{"compound": "LaPdGa2Si", "space_group": "Imm2", "system": "(100) surface, 8.4 Å film", "method": "HSE06", "remark": "doubtful: it includes the strain energy of another functional's geometry", "surface formation energy [J m⁻²]": 1.22}
{"compound": "Ti4Ir3(10-10) slab", "space_group": "P63/m, No. 176", "system": "12.9 Å thin film", "method": "r2SCAN", "surface formation energy [J m⁻²]": 2.44}
{"compound": "Rh2In2Sn", "space_group": "P4/mbm", "system": "(100) surface, 7.1 Å film", "method": "r2SCAN+SOC", "remark": "doubtful: it includes the strain energy of another functional's geometry", "surface formation energy [J m⁻²]": 1.23}
{"compound": "TaAs(10-10) slab", "space_group": "P63/mmc, No. 194", "system": "11.6 Å thin film", "method": "r2SCAN", "surface formation energy [J m⁻²]": 1.58}
{"compound": "MgPdAu6(100) slab", "space_group": "I4/mmm, No. 139", "system": "10.0 Å thin film", "method": "r2SCAN", "surface formation energy [J m⁻²]": 1.19}
{"compound": "SrAg4", "space_group": "I4/mmm", "system": "(100) surface, 6.4 Å film", "method": "HSE06", "remark": "doubtful: it includes the strain energy of another functional's geometry", "surface formation energy [J m⁻²]": 0.67}
{"compound": "FeCoNi2(11-20) slab", "space_group": "P-3m1, No. 164", "system": "3.7 Å thin film", "method": "optB88-vdW", "remark": "doubtful: it includes the strain energy of another functional's geometry", "surface formation energy [J m⁻²]": 2.74}
{"compound": "Pt2NiCu3(001) slab", "space_group": "I41/amd, No. 141", "system": "5.5 Å thin film", "method": "HSE06", "remark": "doubtful: it includes the strain energy of another functional's geometry", "surface formation energy [J m⁻²]": 1.24}
{"compound": "NbCo2B2(010) slab", "space_group": "Cmc21, No. 36", "system": "9.5 Å thin film", "method": "SevenNet-l3i5 (machine-learned potential)", "surface formation energy [J m⁻²]": 2.77}
{"compound": "B4P3As(11-20) slab", "space_group": "P3m1, No. 156", "system": "6.5 Å thin film", "method": "optPBE-vdW", "remark": "doubtful: it includes the strain energy of another functional's geometry", "surface formation energy [J m⁻²]": 1.56}
{"compound": "AgSnCrSe3(010) slab", "space_group": "Cmcm, No. 63", "system": "14.4 Å thin film", "method": "PET-OMat-S (machine-learned potential)", "surface formation energy [J m⁻²]": 0.16}
{"compound": "RuIr(11-20) slab", "space_group": "P-6m2, No. 187", "system": "6.8 Å thin film", "method": "r2SCAN", "surface formation energy [J m⁻²]": 3.44}
{"compound": "ZrCd(101) slab", "space_group": "P4/nmm, No. 129", "system": "8.7 Å thin film", "method": "r2SCAN", "surface formation energy [J m⁻²]": 1.41}
{"compound": "Zr2ZnN(11-20) slab", "space_group": "R-3m, No. 166", "system": "9.8 Å thin film", "method": "r2SCAN+SOC", "remark": "doubtful: it includes the strain energy of another functional's geometry", "surface formation energy [J m⁻²]": 1.90}
{"compound": "GaAl2As3(11-20) slab", "space_group": "P3m1, No. 156", "system": "4.0 Å thin film", "method": "PBEsol", "surface formation energy [J m⁻²]": 0.64}
{"compound": "Li2Cu2TiS4(001) slab", "space_group": "I-42m, No. 121", "system": "5.6 Å thin film", "method": "r2SCAN+rVV10", "surface formation energy [J m⁻²]": 0.55}
{"compound": "MgNb2S4", "space_group": "Pnnm", "system": "(100) surface, 8.6 Å film", "method": "MACE-MPA-0 (machine-learned potential)", "surface formation energy [J m⁻²]": 1.22}
{"compound": "SrAu2Ge2(110) slab", "space_group": "P4/nmm, No. 129", "system": "6.7 Å thin film", "method": "HSE06", "remark": "doubtful: it includes the strain energy of another functional's geometry", "surface formation energy [J m⁻²]": 0.83}
{"compound": "Pt2CuAl(100) slab", "space_group": "I4/mmm, No. 139", "system": "6.0 Å thin film", "method": "SOGGA", "surface formation energy [J m⁻²]": 2.28}
{"compound": "Pd5Se", "space_group": "C2/m", "system": "(010) surface, 10.8 Å film", "method": "r2SCAN+D3(BJ)", "surface formation energy [J m⁻²]": 1.53}
{"compound": "Zr2Ir6B(111) slab", "space_group": "Fm-3m, No. 225", "system": "9.3 Å thin film", "method": "HSEsol", "remark": "doubtful: it includes the strain energy of another functional's geometry", "surface formation energy [J m⁻²]": 2.87}
{"compound": "MgCd2S3(100) slab", "space_group": "Cmc21, No. 36", "system": "6.1 Å thin film", "method": "r2SCAN+D3(BJ)", "surface formation energy [J m⁻²]": 0.61}
{"compound": "Ti3B4(100) slab", "space_group": "Immm, No. 71", "system": "4.5 Å thin film", "method": "PBEsol", "surface formation energy [J m⁻²]": 3.79}
{"compound": "LaRhP(110) slab", "space_group": "I41md, No. 109", "system": "5.8 Å thin film", "method": "r2SCAN+SOC", "surface formation energy [J m⁻²]": 1.18}
{"compound": "Sc4Zn(101) slab", "space_group": "I4/mmm, No. 139", "system": "6.4 Å thin film", "method": "r2SCAN", "surface formation energy [J m⁻²]": 1.39}
{"compound": "TaRuCo2", "space_group": "I4/mmm", "system": "(100) surface, 5.5 Å film", "method": "LDA", "remark": "doubtful: it includes the strain energy of another functional's geometry", "surface formation energy [J m⁻²]": 3.69}
{"compound": "Ca3Pd4Bi2", "space_group": "C2/m", "system": "(001) surface, 8.9 Å film", "method": "PBEsol", "surface formation energy [J m⁻²]": 0.82}
{"compound": "KSnH(100) slab", "space_group": "Ama2, No. 40", "system": "11.7 Å thin film", "method": "PBEsol", "surface formation energy [J m⁻²]": 0.45}
{"compound": "Hg3S2Se(11-20) slab", "space_group": "P3m1, No. 156", "system": "8.4 Å thin film", "method": "PBEsol", "remark": "doubtful: the cells may differ in a second way, such as a distortion that only some of them made, so their differences needn't come from the stated change", "surface formation energy [J m⁻²]": 0.20}
{"compound": "ordered Cd0.2Hg0.4Zn0.4S(11-20) slab", "space_group": "R3m, No. 160", "system": "4.0 Å thin film", "method": "HSE06", "surface formation energy [J m⁻²]": 0.21}
{"compound": "RbTlZn2Sb2", "space_group": "P-3m1", "system": "(11-20) surface, 4.5 Å film", "method": "PBEsol", "surface formation energy [J m⁻²]": 0.43}
{"compound": "Pt3Ni5", "space_group": "R3m", "system": "(11-20) surface, 6.6 Å film", "method": "MACE-MPA-0 (machine-learned potential)", "surface formation energy [J m⁻²]": 2.17}